Crystal; Symmetry; Case; Theory; Remark; Result
InGaZnO4; P2/m; Hf_In–Li_Zn pair, Ga and Zn ordered in rows, charge +1, spin 1/2, on the In site with 6 O at a mean 2.19 Å, about C1 symmetry, nucleus: Ga with 5 O at 1.86 to 2.11 Å, 1.97 Å from the atom with the most spin, the higher in isotropic coupling's size of 2 such; hybrid DFT (HSE06); the isotropic part lacks core polarization; "Fermi contact term for ⁶⁹Ga -66.2 MHz; dipolar hyperfine coupling T(⁶⁹Ga) (A∥ = A_iso + 2T) -1.04 MHz"
surface reaction HCOOH_ads → COOH_ads + H_ads on Mo(321) with 1.2 × 10¹⁴ cm⁻² of preadsorbed C6H6; -; lateral cell area: 1.67 nm²; harmonic transition-state theory on r²SCAN+rVV10//rev-vdW-DF2; the same calculation in rev-vdW-DF2 missed its lab check on clean surfaces' barriers; "log10(kf/s⁻¹) at 200 °C 10.8; log10(kf/s⁻¹) at 300 °C 11.2; log10(kf/s⁻¹) at 400 °C 11.4; log10(k_rev/s⁻¹) at 300 °C, per site at unit coverages 4.1"
atomic O on the Si-terminated C49-TiSi2(021) surface; -; axes a < c < b, 1.2 O atoms/nm², most stable site; rev-vdW-DF2; the real surface would probably be partly covered by its own adatoms; "largest shift in a host atom's position 0.33 Å; elastic strain energy stored in the host lattice 0.40 eV"
bilayer of a-Al2O3 on top of a-InGa3Zn2O8; -; "Al atom (bonded to 4 O at 1.73 to 1.86 Å; 1.9 Å from the defect's centre; 0.2 Å into the amorphous InGa3Zn2O8 from the interface) at N on O's site with added H (charge +4; spin moment 2 μB; 0.4 Å into the amorphous InGa3Zn2O8 from the interface) in a stack"; hybrid DFT (HSE06); "one small model of the interface; includes a wider rearrangement of the stack; an unsure alignment"; q_IAO(Al) in the ground state 1.30 e
2H-AlN; -; point defect Os_Al, net spin moment: 2 μB for charge +3, 1 μB for charge +2; hybrid DFT (HSE06); -; "mass-weighted displacement ΔQ between charge states +3 and +2 1.86 amu^½ Å; largest atomic displacement between the +3 and +2 charge states 0.11 Å"
interstitial O at the Σ5 (210)[001] symmetric tilt grain boundary in diamond-cubic Si; -; q = 0, 1 solute atom per 0.99 nm²; DD-PBE0; not checked against measurements; E_seg,min (from a bulk Si interstitial site, negative if bound) -0.77 eV
β-Si3N4(0001) with 6.0 NH2 and 6.0 NH per nm²; -; "reaction N-WF3(NH2)2* + NH3 → N-WF2(NH2)3* + HF (co-reactant's ligand exchange; following N-H* + WF6 → N-WF5* + HF and then N-WF5* + NH3 → N-WF4(NH2)* + HF and then N-WF4(NH2)* + NH3 → N-WF3(NH2)2* + HF; the grafted W is bonded to one N of the surface; one surface proton has also moved), 1.50 nm² cell"; r²SCAN+rVV10; other bonds change too; ΔE_ZPE for the forward barrier from the adsorbed state -0.20 eV
gaseous CF3CHF; -; name: 1,2,2,2-tetrafluoroethyl radical; binary-encounter-Bethe (BEB) theory on G0W0 levels//ωB97X-D3(BJ); this method missed its lab check; maximum total ionisation cross section by electron impact 8.13 Å²
a-InGaZnO (In:Ga:Zn = 4:1:1); -; "Ga atom (bonded to 4 O; 3.94 Å from the defect) at an O vacancy (charge 0; the missing O was bonded to 4 In; nearest metals In at 1.6 Å, In at 1.9 Å, In at 2.0 Å, In at 2.7 Å and In at 3.6 Å)"; LAK on r²SCAN geometries; "such values missed their lab check; a learned potential made the glass"; C_Q (e²qQ/h) of ⁷¹Ga 20.6 MHz
second activated complex formed as H3PO4 splits the gallium–phosphorus bond of Ga(OH)2(H2O)-PH2 (a cluster mimicking GaP) in aqueous solution; -; "2 further explicit waters, etchant at 1 mol/L, a path on which the metal first binds the new group; at this point: 2 H transfers"; ωB97M-V/SMD//B3LYP-D4; -; "WBI of the Ga–P bond to the leaving group 0.78; central Ga atomic charge (IAO) 1.17 e; IAO atomic charge on the departing P atom 0.00 e"
monoclinic HfO2; -; C_O–La_Hf pair, 3-coordinate O site, mean O–Hf bond length 2.08 Å, spin-only moments 2 μB (charge +1) and 1 μB (charge 0), charge 0 in a higher-lying local minimum; HISS; "it has rearranged away from the named sites; one charge is never the lowest (negative U); such values missed their lab check"; "Eem^vert (e⁻ capture, initial q = +1) 1.70 eV; vertical absorption energy for exciting an electron from the defect at charge 0 to the conduction band 4.21 eV"
RuOF4 adsorbed on Ru(0001) precovered with 11.8 F per nm²; -; 1.02 nm² cell; RPBE//rev-vdW-DF2; the same calculation in rev-vdW-DF2 missed its lab check on clean surfaces; binding energy to the surface (negative if bound) 0.10 eV
H interstitial in amorphous In-Ga-Zn-O (In:Ga:Zn = 1:3:2); -; 168-atom model no. 3, EF = E_CBM, chemical potential from ½H2; DD-PBE0; "a learned potential made the glass; the activation energy is too high, to judge by measurements"; combined formation (lowest) and long-range migration energy, E_f + Eb, in the +1 charge state 1.07 eV
layered hexagonal (held flat) Al0.75Sc0.25N with Mg on 8.33% of the cation sites and Ti on 8.33% of the cation sites; -; stress-free, one quasi-random Al28Sc12Ti4Mg4N48 cell; HSE06 on r²SCAN+rVV10 geometries; this method missed its lab check; calculated band gap Eg (counting any defect levels) 2.17 eV
α-cristobalite SiO2(101) with 4.9 single silanols per nm²; -; "reaction Mg-O-H* + AlMe3 → Mg-O-AlMe2* + CH4 (next cycle's ligand exchange; following O-H* + MgCp2 → O-Mg(C5H5)* + CpH and then O-Mg(C5H5)* + H2O → O-Mg(OH)* + CpH; the grafted Mg is bonded to two O and one OH of the surface), 1.63 nm² cell"; rev-vdW-DF2//r²SCAN+rVV10; "not checked against measurements; the reference surface relaxed to a lower form; the starting fragment isn't quite the equation's; the surface rearranged as it relaxed"; "net energy change from isolated reactants to isolated products -1.34 eV; ΔE_rxn (separated reactants → separated products, best site found) -1.45 eV; reaction energy ΔEr before product desorption, referenced to the separated reactants -1.50 eV; E_des of the gas-phase product 0.16 eV"
dissociation of adsorbed Ti(C6H6) into adsorbed Ti and adsorbed C6H6 on the mixed Si/Ti-terminated Ti5Si3(0001) surface; -; -; optB88-vdW//rev-vdW-DF2; "the same calculation in rev-vdW-DF2 missed its lab check; the program warned about an electronic state"; transition-state energy relative to the adsorbed reactant 0.94 eV
ZnS(110) (B3 structure) with a partially dissociated H2S layer (1:1 with surface Zn, one-third present as SH + H); -; "band of the S-H stretch of weakly hydrogen-bonded SH2 bonded to Zn (the highest in wavenumber of 3 such; one mode per cell) at the reacting site before the step S-H* + SiMe3(NMe2) → S-SiMe3* + HNMe2, A_cell = 1.2 nm²"; rev-vdW-DF2; not checked against measurements; IR intensity per cell with the field normal to the surface 16 km/mol
wurtzite GaN; P63mc; As on N's site next to B on Ga's site, charge +4, C1 symmetry, local vibrational mode: the 2nd highest of 5 found about its light atoms; HSE06 at r²SCAN's lattice; further local modes may be missing; ν_harm 1009 1/cm
zinc-blende ZnSe; F-43m; point defect Pb_Zn, ground-state configuration in each charge state; hybrid DFT (HSE06); not checked against measurements; "ΔEf (q = +1, EF = E_VBM) at a hydrostatic volume change ΔV/V0 = -1.5% 145 meV; ΔEf (q = +1, EF = E_VBM) at a hydrostatic volume change ΔV/V0 = +1.5% -140 meV; change in defect formation energy at -2% biaxial strain in the (001) plane for charge state +1, with the Fermi level at the VBM 217 meV; change in defect formation energy at +2% biaxial strain in the (001) plane for charge state +1, with the Fermi level at the VBM -67 meV; formation energy change ΔE_form at the VBM for defect charge +1 (uniaxial stress ∥ [110], -1% strain) 84 meV; formation energy change ΔE_form at the VBM for defect charge +1 (uniaxial stress ∥ [110], +1% strain) -16 meV"
W(110), with half a layer of O in threefold hollows (2×1); -; "Si atom (in SiH3; bonded to 3 H, and to 3 W of the surface) of the adsorbed product of the step SiH3(NiPr2) → SiH3* + NiPr2*, coverage 0.88 per nm²"; r²SCAN on r²SCAN+rVV10 geometries; the product may have lower forms; "ground-state QTAIM charge of Si 1.61 e; Bader charge on Si in the core-hole state, including the charge of the hole 0.72 e; change in adsorbate Bader electron population from the ground state to the core-hole state (overestimates electron transfer) 0.98"
ZrC; Fm-3m; Ag migration by the vacancy mechanism, on Zr's site, paired with a vacancy of Zr; DFT (r2SCAN); "not checked against measurements; a lower resting form isn't counted; an upper bound; a lower path may be missing; activation energies built on it missed their lab check"; "migration energy for three-dimensional diffusion 4.20 eV; highest saddle-point energy for solute jumps, relative to the most stable solute–vacancy pair 3.32 eV"
gas-phase dissociative ionization e⁻ + TiCp(NH2)2 → TiCp(NH2)⁺ + NH2 + 2 e⁻; -; -; CCSD(T)//ωB97X-D3(BJ); not checked against measurements; 0 K thermochemical limit for the reaction 10.06 eV
Cl-terminated Si0.5Ge0.5(100)-(2×1) with one Cl per dimer atom; -; "etch step (*Si)SiCl3 + *Ge-Cl → *Si-*Ge + SiCl4(g), where the two that stay were already bonded before the step (SiCl4 leaving, with a neighbour's Cl; once the site has reacted with 2 Cl2), before its 2.46 Å bond breaks, the reacting Si has bonded neighbors Cl at 2.05, 2.05, 2.06 Å and Si at 2.46 Å, simulation cell area 1.22 nm²"; r²SCAN+rVV10; "includes the strain of a crowded layer; may include the relief of strain in an etched pit; one random arrangement of the alloy"; change in outward dipole moment per cell after the reaction step and removal of any gaseous product, relative to the surface before the step 0.03 e Å
a 6-layer stack of BN in Ab Bc Ab Ca Ab Bc stacking; -; sites lettered from the bottom, anions in capitals; rev-vdW-DF2 with spin-orbit coupling; not checked against measurements; "contribution of layer 5 from the bottom to the conduction band minimum 12 %; contribution of layer 6 from the bottom to the conduction band minimum 9 %"
Ga2O3 (amorphous); -; one N2 molecule, at one cell's bottleneck, in a ring of 6 Ga and 6 O atoms, centred 1.78 Å from the nearest atom of the undisturbed glass, closest contact N to O 2.30 Å; transition-state theory on r²SCAN+rVV10; "not checked against measurements; a learned potential made the glass; bonds of the glass change; for the intact gas, which may also react with the glass; one of the path's saddles is unconfirmed, so the barrier may be too low; a lower path may be missing; uncertain by an order of magnitude or more; a real film may be far more permeable"; "cell-specific log10 permeability (mol/(m s Pa), dilute gas, T = 25 °C) -84.6; cell-specific log10 permeability (mol/(m s Pa), dilute gas, T = 200 °C) -59.0; cell-specific log10 permeability (mol/(m s Pa), dilute gas, T = 400 °C) -46.1"
otherwise H-covered diamond(001)-2×1; -; "reaction C2H4(g) → C2H4* (addition to dangling bonds; one C atom bonds to each site) at the two atoms of one dimer (bare C and bare C), 1.01 nm² cell"; HSE06-D3(BJ)//r²SCAN+rVV10; not checked against measurements; "reactant adsorption energy (negative if bound) -0.23 eV; energy of reaction, from isolated reactants to product -3.39 eV"
the gas-phase reaction Hf(CH3O)(MeCp)2(CH3) + HOSiH2OSiH2OH → Hf(OSiH2OSiH2OH)(MeCp)2(CH3) + CH3OH; -; "second reactant: a molecular model of a pair of neighbouring silanols; surface modeled: silica"; ωB97X-D3(BJ); -; "r(H–O) for the bond formed in the first product 0.97 Å; MBO(H–O) for the new bond in the first product 0.89"
amorphous In-Ga-Zn oxide (In:Ga:Zn = 1:1:4); -; metal with a share of the trapped electrons at an O vacancy (charge 0); DFT (r2SCAN); "such values missed their lab check; a learned potential made the glass; some sites include a lasting rearrangement of the glass"; "⁷¹Ga QCC magnitude (C_Q), avg. of 12 sites where the metal is Ga 16.6 MHz; minimum magnitude of C_Q(⁷¹Ga) over 12 such Ga sites 7.0 MHz; largest magnitude of the ⁷¹Ga quadrupole coupling constant C_Q over 12 sites where the metal is Ga 33.2 MHz; 1σ scatter in the magnitude of C_Q(⁷¹Ga) over 12 sites occupied by Ga 7.2 MHz"
cubic Y2O3; Ia-3; point defect Co_Y, charge -2, spin 1, on the Y site with 6 O at a mean 2.28 Å, about C1 symmetry, nucleus: O with 1 Co at 2.09 Å and 3 Y at 2.22 to 2.29 Å, 2.09 Å from the atom with the most spin; DD-PBE0 on HSE06 geometries; -; "isotropic ¹⁷O HFCC -6.89 MHz; uniaxial hyperfine constant b of the oxygen-17 nucleus (A∥ = a + 2b) -1.54 MHz; nuclear quadrupole coupling constant of ¹⁷O -2.03 MHz; Voronoi spin population of the atom 0.013 electrons"
TiN(100) with one N at 4.3 Å depth replaced by Ga; -; -; rev-vdW-DF2; -; "vertical position of Ga above the clean surface's outermost atoms -4.22 Å; Ga displacement from the ideal lattice site 0.08 Å; d_min(Ga–Ti) 2.29 Å; AIM atomic charge q_Ga -0.90 e; largest shift in a host atom's position 0.30 Å"
an adlayer of atomic C on Ir(100); -; 1.19 nm² cell; rev-vdW-DF2; the surface itself rearranges; "surface work function at 10.1 adsorbates/nm² 5.32 eV; average Bader charge per adsorbate at a coverage of 10.1 nm⁻² -0.55 e; surface work function at 15.1 adsorbates/nm² 5.46 eV; average Bader charge per adsorbate at a coverage of 15.1 nm⁻² -0.50 e"
near-interface O interstitial in the o-HfO2(100)/a-SiO2 stack; -; depth 0.5 Å in a-SiO2 from interface 1, q = +1: 1 Hf and 1 O neighbours, q = -2: 1 Hf and 1 Si neighbours; hybrid DFT (HSE06); "one site in one model; shallow levels aren't counted"; "favoured charge state with the Fermi level at the valence band edge of orthorhombic HfO2 1 e; lowest-formation-energy charge state at the CBM of orthorhombic HfO2 -2 e"